compound & method & remark & result \\
\hline
splitting of an adsorbed CH species into atomic C and atomic H, both adsorbed on Co(0001) & rev-vdW-DF2 & - & d(C–H) at the transition state for the bond being cleaved 1.66 Å; ν$_{imag}$ of the transition state (magnitude, slab frozen) 826 1/cm; net adsorbate charge at the transition state from Bader analysis -0.62 e; zero-point energy correction to the forward activation energy -0.12 eV \\
the reaction CH2C(C)C(C)CH2O* + O* → CH2C(C)C(C)CHO* + OH* on Ru(0001) & rev-vdW-DF2 & - & d(C–H) at the transition state for the bond being cleaved 1.35 Å; forming H-O bond distance at the TS 1.28 Å; ν$_{imag}$ of the transition state (magnitude, slab frozen) 1477 1/cm; net adsorbate charge at the transition state from Bader analysis -2.08 e; zero-point energy correction to the forward activation energy -0.17 eV \\
conversion of adsorbed CCCCHO and adsorbed oxygen into adsorbed CCCCO and adsorbed OH on Mo(110) & rev-vdW-DF2 & - & d(C–H) at the transition state for the bond being cleaved 1.65 Å; forming H-O bond distance at the TS 1.11 Å; ν$_{imag}$ of the transition state (magnitude, slab frozen) 712 1/cm; net adsorbate charge at the transition state from Bader analysis -3.15 e; zero-point energy correction to the forward activation energy -0.16 eV \\
*CH$_{2}$C(CH)O → *CH$_{2}$C(C)O + *H over Rh(111) & rev-vdW-DF2 & - & d(C–H) at the transition state for the bond being cleaved 1.55 Å; ν$_{imag}$ of the transition state (magnitude, slab frozen) 688 1/cm; net adsorbate charge at the transition state from Bader analysis -0.43 e; zero-point energy correction to the forward activation energy -0.15 eV \\
the reaction cyclo[CH2CH2CH2CH2CH2]* → cyclo[CH2CH2CH2CH2CH]* + H* on Ir(211) & rev-vdW-DF2 & - & d(C–H) at the transition state for the bond being cleaved 1.36 Å; ν$_{imag}$ of the transition state (magnitude, slab frozen) 460 1/cm; net adsorbate charge at the transition state from Bader analysis 0.20 e; zero-point energy correction to the forward activation energy -0.12 eV \\
surface dissociation step CH$_{3}$C(CH$_{3}$)N* + * → CH$_{3}$C(CH$_{2}$)N* + H* on Al/Ni-terminated NiAl(110) & rev-vdW-DF2 & - & d(C–H) at the transition state for the bond being cleaved 1.75 Å; ν$_{imag}$ of the transition state (magnitude, slab frozen) 611 1/cm; net adsorbate charge at the transition state from Bader analysis -1.34 e; zero-point energy correction to the forward activation energy -0.19 eV \\
conversion of adsorbed CH$_{3}$CH$_{2}$C(O)CHCHCHCH and adsorbed oxygen into adsorbed CH$_{3}$CHC(O)CHCHCHCH and adsorbed OH on Ni(111) & rev-vdW-DF2 & the barrier may be too low, as DFT didn't follow the whole path & d(C–H) at the transition state for the bond being cleaved 1.51 Å; forming H-O bond distance at the TS 1.15 Å; ν$_{imag}$ of the transition state (magnitude, slab frozen) 863 1/cm; net adsorbate charge at the transition state from Bader analysis -1.56 e; zero-point energy correction to the forward activation energy -0.14 eV \\
surface dissociation step CH$_{3}$CHCHC(CH$_{3}$)O* + * → CH$_{3}$CCHC(CH$_{3}$)O* + H* on Al/Sc-terminated Al$_{3}$Sc(111) & rev-vdW-DF2 & - & d(C–H) at the transition state for the bond being cleaved 1.72 Å; ν$_{imag}$ of the transition state (magnitude, slab frozen) 1015 1/cm; net adsorbate charge at the transition state from Bader analysis -2.20 e; zero-point energy correction to the forward activation energy -0.19 eV \\
the reaction CHCCHO* + O* → CHCCO* + OH* on Cu(111) & rev-vdW-DF2 & - & d(C–H) at the transition state for the bond being cleaved 1.40 Å; forming H-O bond distance at the TS 1.20 Å; ν$_{imag}$ of the transition state (magnitude, slab frozen) 1232 1/cm; net adsorbate charge at the transition state from Bader analysis -1.35 e; zero-point energy correction to the forward activation energy -0.17 eV \\
*C$_{2}$H$_{2}$ → *CHC + *H on Al$_{3}$Ti(110) (Al-terminated) & rev-vdW-DF2 & - & d(C–H) at the transition state for the bond being cleaved 1.72 Å; ν$_{imag}$ of the transition state (magnitude, slab frozen) 777 1/cm; net adsorbate charge at the transition state from Bader analysis -2.53 e; zero-point energy correction to the forward activation energy -0.19 eV \\
conversion of adsorbed CH$_{2}$CH and adsorbed oxygen into adsorbed CH$_{2}$C and adsorbed OH on W(110) & rev-vdW-DF2 & - & d(C–H) at the transition state for the bond being cleaved 1.59 Å; forming H-O bond distance at the TS 1.24 Å; ν$_{imag}$ of the transition state (magnitude, slab frozen) 1523 1/cm; net adsorbate charge at the transition state from Bader analysis -1.95 e; zero-point energy correction to the forward activation energy -0.13 eV \\
HCN* → CN* + H* on the Al-terminated θ-CuAl$_{2}$(001) surface & rev-vdW-DF2 & the surface itself rearranges & d(C–H) at the transition state for the bond being cleaved 1.58 Å; ν$_{imag}$ of the transition state (magnitude, slab frozen) 568 1/cm; net adsorbate charge at the transition state from Bader analysis -1.72 e; zero-point energy correction to the forward activation energy -0.14 eV \\
*CH$_{3}$NCH → *CH$_{3}$NC + *H on RuAl(100) (Al-terminated) & rev-vdW-DF2 & - & d(C–H) at the transition state for the bond being cleaved 1.89 Å; ν$_{imag}$ of the transition state (magnitude, slab frozen) 548 1/cm; net adsorbate charge at the transition state from Bader analysis -2.35 e; zero-point energy correction to the forward activation energy -0.16 eV \\
the reaction HCO* → CO* + H* on Si-terminated Mo3Si(110) & rev-vdW-DF2 & the saddle is mainly another motion than the bond's breaking & d(C–H) at the transition state for the bond being cleaved 1.16 Å; ν$_{imag}$ of the transition state (magnitude, slab frozen) 203 1/cm; net adsorbate charge at the transition state from Bader analysis -0.40 e; zero-point energy correction to the forward activation energy -0.05 eV \\